When BaSr3Pt2I2 (space group Pm) is calculated with r²SCAN, the formation energy is -1.29 eV per atom.
We ran GAM on Ge7Si3C4 (space group R3m) and found that its formation energy is 0.63 eV per atom.
When YZnSbO (space group P4/nmm) is calculated with MACE-MPA-0 (machine-learned potential), the formation energy is -1.72 eV per atom.
We ran r²SCAN+rVV10 on monoclinic FeGa2S4 (space group C2/m) (remark: doubtful: a missing or small moment may come from starting with too little spin, or none) and found that its formation energy is -0.74 eV per atom.
We ran r²SCAN+SOC on tetragonal Zr4Hf3TiGe4 (space group I-42m) and found that its formation energy is -0.71 eV per atom.
We ran RPA@r²SCAN on tetragonal Ti2CuGe (space group P4/mmm) and found that its formation energy is -0.37 eV per atom.
When TiTaAl6 (space group C2/m) is calculated with r²SCAN, the formation energy is -0.41 eV per atom.
When tetragonal Pt4Cu (space group I4/m) is calculated with HSE06, the formation energy is -0.12 eV per atom.
We ran r²SCAN on tetragonal YZrInGa (space group P4mm) and found that its formation energy is -0.53 eV per atom.
When rhombohedral Ta2Mo3 (space group R-3m) is calculated with MS1, the formation energy is -0.18 eV per atom.
When monoclinic Y2O2S (space group C2/c) is calculated with r²SCAN, the formation energy is -3.45 eV per atom.
We ran OFR2 on trigonal Zr3Hf2AlC2 (space group P3m1) (remark: doubtful: it includes the strain energy of another functional's geometry) and found that its formation energy is -0.66 eV per atom.
We ran r²SCAN on B2 VRu and found that its formation energy is -0.29 eV per atom.
We ran vdW-DF on cubic HfOsIrAl (space group F-43m) and found that its formation energy is -0.84 eV per atom.
We ran HSE06 on InGa3N2As2 (space group P3m1) (remark: doubtful: it includes the strain energy of another functional's geometry) and found that its formation energy is 0.00 eV per atom.
When rhombohedral CaPtCu2 (space group R3m) is calculated with LDA, the formation energy is -0.32 eV per atom.
When tetragonal RhCu2In (space group P4/mmm) is calculated with TM, the formation energy is -0.19 eV per atom.
When orthorhombic Pb2MgSSe2 (space group Imm2) is calculated with LDA (remark: doubtful: it includes the strain energy of another functional's geometry), the formation energy is -0.76 eV per atom.
When monoclinic Ca4As2ClBr (space group P2/m) is calculated with r²SCAN+rVV10+SOC, the formation energy is -1.91 eV per atom.
We ran GAM on orthorhombic Sc2GaAl3 (space group Pmm2) and found that its formation energy is -0.42 eV per atom.
We ran LDA on SiGe7 (space group P-4m2) and found that its formation energy is 0.01 eV per atom.
We ran PBEsol on orthorhombic V2WSi6 (space group C222) and found that its formation energy is -0.54 eV per atom.
When orthorhombic BeSnPAs (space group I2_12_12_1) is calculated with r²SCAN, the formation energy is -0.27 eV per atom.
We ran r²SCAN+D3(BJ) on tetragonal MgZn2O3 (space group P-4m2) and found that its formation energy is -2.04 eV per atom.